InCl₃ adsorbate on a bare silicon (100) substrate, p(2×2) buckled-dimer surface, coverage 0.85 per nm², reacted: split into In (on Si) and 3 × Cl (on Si), 3 In-Cl bonds opened
functional: ωB97M-V//r2SCAN+rVV10
remark: the same calculation in r2SCAN+rVV10 missed its lab check; counts from the monomer, though the vapour can be largely dimers; other products may be lower
reactive chemisorption energy, gas-phase reference (negative = exothermic): -4.67 eV